Crystal  Case  Functional  Remark  Result
Nb_Hf substitution in amorphous HfO2 and amorphous SiO2 stacked between TiN(001) electrodes with 1.7 more O atoms per nm²  2.6 Å from the electrode's outer plane at interface 1 (with the amorphous HfO2), at a site bonded to 1 N + 6 O, 8.6×10¹³ per cm²  HSE06  one site in one model; a hybrid's energy for a metal is a doubtful reference; not checked against measurements  formation energy at the electrode's Fermi level (against bcc Nb and hcp Hf) 2.78 eV
Ti substituting for Hf in amorphous HfO2 sandwiched between Ru(0001) electrodes  2.8 Å from the electrode's outer plane at interface 1, at a site bonded to 5 O + 3 Ru, 10.5×10¹³ per cm²  LAK  one site in one model; includes a wider rearrangement of the stack; far spins add noise; not checked against measurements  formation energy at the electrode's Fermi level (against hcp Ti and hcp Hf) 0.82 eV
Al-for-Ti substitution in the TiN(001)/a-ZrO2/TiN(001) stack (excess O: 5.2 nm⁻²)  in the electrode's outer plane at interface 1, at a site bonded to 5 N + 1 O, 8.6×10¹³ per cm²  PBEsol  one site in one model; not checked against measurements  formation energy at the electrode's Fermi level (against fcc Al and hcp Ti) 1.65 eV
Ti vacancy in a stack of monoclinic HfO2(010) between TiN(001) electrodes with 7.5 more O per nm²  in the electrode's outer plane at interface 1, at a site bonded to 5 N + 1 O, 9.4×10¹³ per cm²  HSE06  one site in one model; includes another atom's leaving its site; includes a wider rearrangement of the stack; far spins add noise; a hybrid's energy for a metal is a doubtful reference; not checked against measurements  formation energy at the electrode's Fermi level (against hcp Ti) 4.07 eV
Cl_i defect in an MIM stack, Ru(0001)/a-Al2O3/Ru(0001)  2.0 Å from the electrode's outer plane at interface 1, 10.5×10¹³ per cm²  LAK  one site in one model; not checked against measurements  formation energy at the electrode's Fermi level (against Cl2 molecules) -2.46 eV